Cd4S5Se3Sn2 [Pm, monoclinic] / HSE06 hybrid DFT / calculated band-gap energy: 2.41 eV